Calculated properties

Silicon in an interstitial position in luzonite Ga₀.₇₅Al₀.₂₅As [P4̄3m, cubic] (alloy with an ordered atomic arrangement) was studied in r2SCAN meta-GGA (remark: the guest may have taken a host atom's site), where its closest silicon–arsenic distance, charge state +4 equals 2.37 Å.